First-principles data

DFT-PBEsol run on orthorhombic Ta3NbN4 (space group No. 44) finished: energy of formation = -1.37 eV/atom
DFT-PBEsol run on Ta4Mo3 (space group P6/mmm) finished: volume = 17.1 Å³/atom
DFT (LDA) run on orthorhombic SnBr2 (tin dibromide) (space group No. 62), uniaxial strain ε = +1.5% along [001] finished: mean electron mass = 0.45 m_e
MACE-MPA-0 (machine-learned potential) run on monoclinic CuGe2As3 (space group No. 9), P = 0.5 GPa finished: volume = 22.3 Å³/atom
DFT-PBEsol run on monoclinic AgCrTe2 (space group No. 8) (remark: not the ground state) finished: volume = 24.7 Å³/atom
LMBJ run on monoclinic Mg2ZnHgSSe3 (space group No. 6), P = 4 GPa finished: hole mass (harmonic mean over directions) = 0.488 m_e
DFT (r2SCAN) run on LaAg2InO2Se2 (space group P4mm) finished: volume = 19.0 Å³/atom
PET-OMAD-S (machine-learned potential) run on MoPd3Te2Se6 (space group P1) (remark: without LO-TO splitting) finished: top optical phonon = 286 cm-1
hybrid DFT (HSE06) run on Rb3K2LiSb2 (space group R-3m) finished: lattice constant a = 6.135 Å, lattice constant c = 29.51 Å, density = 3.030 g/cm³, mean distance to the nearest neighbour = 3.302 Å
DFT-PBEsol run on hexagonal LaSeF (lanthanum fluoroselenide) (space group No. 194) finished: lowest optical phonon at the zone centre (negative if imaginary) = 80.53 cm⁻¹, mean electronic relative permittivity = 6.554, long-wavelength refractive index (mean over directions) = 2.560
HISS run on tetragonal La2Rh4CuBi3 (space group No. 115) finished: calculated band gap = 0.00 eV
PET-MAD-S 1.6 (machine-learned potential) run on rhombohedral Ga7AlN2Sb6 (space group No. 160) finished: volume = 24.4 Å³/atom
DFT (LDA) run on Hf2Al (space group I4/mmm) finished: density of states within about 0.2 eV of the Fermi level = 0.465 states/eV per atom, mean Fermi velocity = 5.140 10⁵ m/s
LAK run on GeHfO3 (space group P4mm) finished: volume = 14.0 Å³/atom
BLYP run on Ga4PAsSb2 (space group I-42m) (remark: doubtful: the gap is so narrow that the bands may be crossed or inverted) finished: calculated smallest direct gap = 0.081 eV
hybrid DFT (HSE06) run on rhombohedral Cs3Rb2CuBiSb (space group No. 160) finished: volume = 44.1 Å³/atom
hybrid DFT (HSE06) run on orthorhombic KNp2Te6 (space group No. 71), (001) plane strained biaxially by +3%, remaining dimensions unchanged (remark: doubtful: the k-points may have missed a band edge, or a crossing of bands) finished: net moment = 0.78 μB/atom
BEEF-vdW run on hexagonal La12PdAuIn4 (space group No. 189), -1.5% equibiaxial strain in (0001) finished: calculated band gap = 0.00 eV
LAK run on monoclinic Sn3Bi6Te11Se (space group No. 8) (remark: doubtful: it includes the strain energy of another functional's geometry) finished: energy of formation = -0.15 eV/atom
vdW-DF-cx run on trigonal SnZnSe2 (space group No. 156), P = 4 GPa (remark: doubtful: the gap is so narrow that the bands may be crossed or inverted) finished: calculated band gap = 0.04 eV
DFT (r2SCAN) run on orthorhombic Ti4Ir2Si3Ge (space group No. 74) finished: density = 8.218 g/cm³, mean distance to the nearest neighbour = 2.468 Å, lattice constant a = 7.840 Å, lattice constant b = 8.726 Å, lattice constant c = 8.658 Å
DFT (r2SCAN) run on Fe13Ni (space group Amm2), +1.5% biaxial strain in the (100) plane, other dimensions held (remark: doubtful: it relaxed to a cell whose proportions differ from the given one's by over 8%) finished: net moment = 2.68 μB/atom
GAM run on Zr2CoIn8 (space group P4/mmm) finished: energy of formation = -0.08 eV/atom
MACE-MPA-0 (machine-learned potential) run on tetragonal Ni4FeAl5 (space group No. 123) finished: elastic constant C44 = 122.6 GPa, Poisson's ratio (Hill average) = 0.298, longitudinal speed of sound in a polycrystal = 6.871 km/s, transverse speed of sound in a polycrystal = 3.687 km/s, elastic Debye temperature = 536.5 K
DFT-PBEsol run on Ba2Fe3O5 (space group Immm) finished: energy of formation = -1.70 eV/atom
DFT (r2SCAN) run on trigonal Ni2CoCuSn4 (space group No. 164) finished: density of states within about 0.2 eV of the Fermi level = 0.565 states/eV per atom
DFT-PBEsol run on MgZnSn2P4O16 (space group C2/m), +3% biaxial strain in the (001) plane, other dimensions held finished: calculated band gap = 2.49 eV
vdW-DF-cx run on triclinic Sc2Mo2BC2 (space group No. 1) (remark: doubtful: it includes the strain energy of another functional's geometry) finished: energy of formation = -0.45 eV/atom
r²SCAN+SOC run on orthorhombic Rh2Cu3Pt3 (space group No. 21), using the Rh2Ir3Pt3 cell parameters finished: density of states within about 0.2 eV of the Fermi level = 1.204 states/eV per atom
SevenNet-l3i5 (machine-learned potential) run on orthorhombic LaTaN2O (space group No. 69), +3% strain along [100], no Poisson relaxation finished: energy relative to the unstrained cell = 12.53 meV/atom, uniaxial stress, positive in tension = 9.772 GPa
hybrid DFT (HSE06) run on PdS2O5 (space group C2/c), +2.4% biaxial strain in the (010) plane finished: calculated band gap = 2.51 eV
r²SCAN+D3(BJ) run on orthorhombic SbSe (space group No. 44), (010) plane strained biaxially by -4.5%, remaining dimensions unchanged finished: calculated band gap = 0.00 eV